Computed values

r2SCAN+rVV10 gives Br2 Li1 Rb1 (Cmcm) a bulk modulus K of 19 GPa. r²SCAN predicts that C3 Si1 Zr4 (P6₃/mmc) has a bulk modulus K of 186 GPa. r²SCAN predicts that Ca1 Mn3 O12 Ti4 (Im3̄) has a bulk modulus K of 210 GPa. r²SCAN gives chalcopyrite AgInSe₂ a bulk modulus K of 51 GPa. When it is measured, the bulk modulus is 42 GPa (chalcopyrite). r²SCAN predicts that Ba2 Fe1 O4 (P2₁/c) has a bulk modulus K of 66 GPa. r²SCAN gives I1 O4 Rb1 (I4₁/a) a bulk modulus K of 23 GPa. r²SCAN predicts that As1 Cs1 F6 (R3̄) has a bulk modulus K of 15 GPa. r²SCAN gives H6 Mg1 Ni3 (R3̄m) a bulk modulus K of 135 GPa.